crystal; system; functional; remark; result
amorphous-phase InGaZnO₄; "O atom (of a hydroxyl; neighbours Ga at 1.89 Å (which has 5 O), In at 2.08 Å (5 O); H at 1.013 Å; 1.01 Å from the defect) at interstitial H (charge +1; as a hydroxyl; nearest metals Ga at 2.5 Å, In at 2.6 Å, In at 2.7 Å, In at 2.9 Å and Ga at 2.9 Å), broadened by 1 eV, energy scale aligned to the experimental peak of ZnO"; r2SCAN with half a core hole; "such values missed their lab check; a learned potential made the glass; includes a lasting rearrangement of the glass"; "onset energy of the oxygen K-edge NEXAFS spectrum at the 0.25 Mb level 532.74 eV; intensity-weighted mean energy of the O K-edge absorption (528–548 eV) 540.42 eV; O K-edge XANES peak energy (peak 1 of 2) 536.1 eV; E_peak (O K-edge XAS, 2nd of 2 peaks) 542.2 eV"
vacant N site close to the coherent, pseudomorphic Al₀.₂₅Ga₀.₇₅N/GaN(0001) interface; 1.0 Å into the Al0.25Ga0.75N from interface 1, the Ga face, (0001), of GaN against Al0.25Ga0.75N, total charge +2, reaction: H in the N vacancy → the vacancy + H on a nearby anion; DFT-HSE06; "one path at one site in one model; the products have a lower arrangement; not checked against measurements"; "reverse barrier 0.89 eV; reaction energy, ΔE 1.49 eV"
the gas-phase dissociation W(vinyl)F5 → WF5 + C2H3; -; B2GP-PLYP-D3(BJ)//ωB97X-D3(BJ); not checked against measurements; bond strength (BDE, 0 K) 2.50 eV
gaseous GaMe2(NMe2); name: (dimethylamido)dimethylgallium; PBE0-D3(BJ)//ωB97X-D3(BJ); "not checked against measurements; the ion is at best metastable"; "adiabatic electron affinity (EA_a) -0.17 eV; vertical electron detachment energy of the anion 0.62 eV"